Simulation summary

When Cs2F5Fe (P4/mmm) is calculated with PBEsol+DMFT, the maximum long-time d-shell magnetic moment in the paramagnetic phase is 4.801 μB and the largest equal-time local magnetic moment of any d shell is 4.819 μB.

We ran PBEsol+DMFT on CHf3N3Ti (I4mm) and found that its maximum long-time d-shell magnetic moment in the paramagnetic phase is 0.143 μB, its largest equal-time local magnetic moment of any d shell is 1.466 μB and its quasiparticle mass renormalisation is 1.117.

We ran PBEsol+DMFT on Au4Nb (I4/m) (-1.6% [001] uniaxial strain) and found that its maximum long-time d-shell magnetic moment in the paramagnetic phase is 0.527 μB, its largest equal-time local magnetic moment of any d shell is 1.858 μB and its quasiparticle mass renormalisation is 1.276.

When HfMoTe4 (P2) is calculated with PBEsol+DMFT, the maximum long-time d-shell magnetic moment in the paramagnetic phase is 0.380 μB, the largest equal-time local magnetic moment of any d shell is 1.848 μB and the quasiparticle mass renormalisation is 1.171.

We ran PBEsol+DMFT on Au2V (I4/mmm) (remark: not the ground state) and found that its maximum long-time d-shell magnetic moment in the paramagnetic phase is 2.524 μB and its largest equal-time local magnetic moment of any d shell is 2.914 μB.

We ran PBEsol+DMFT on ordered MnAl0.25In0.75 (I4/mmm) and found that its maximum long-time d-shell magnetic moment in the paramagnetic phase is 3.374 μB and its largest equal-time local magnetic moment of any d shell is 3.548 μB.

When Cu3V (Fm-3m) is calculated with PBEsol+DMFT, the maximum long-time d-shell magnetic moment in the paramagnetic phase is 1.510 μB, the largest equal-time local magnetic moment of any d shell is 2.522 μB and the quasiparticle mass renormalisation is 2.304.

We ran PBEsol+DMFT on BOTi4 (P2/m) and found that its maximum long-time d-shell magnetic moment in the paramagnetic phase is 0.135 μB, its largest equal-time local magnetic moment of any d shell is 1.583 μB and its quasiparticle mass renormalisation is 1.203.

We ran PBEsol+DMFT on Fe4Ir (I4/m) (+3% [110] uniaxial strain) and found that its maximum long-time d-shell magnetic moment in the paramagnetic phase is 2.226 μB and its largest equal-time local magnetic moment of any d shell is 2.589 μB.

When Ni2P (Fm-3m) is calculated with PBEsol+DMFT, the maximum long-time d-shell magnetic moment in the paramagnetic phase is 0.082 μB, the largest equal-time local magnetic moment of any d shell is 1.006 μB and the quasiparticle mass renormalisation is 1.298.

When half-Heusler TiPtGe (F-43m) is calculated with PBEsol+DMFT, the maximum long-time d-shell magnetic moment in the paramagnetic phase is 0.071 μB and the largest equal-time local magnetic moment of any d shell is 1.573 μB.

We ran PBEsol+DMFT on rutile NbO2 (P42/mnm) and found that its maximum long-time d-shell magnetic moment in the paramagnetic phase is 0.150 μB, its largest equal-time local magnetic moment of any d shell is 1.438 μB and its quasiparticle mass renormalisation is 1.167.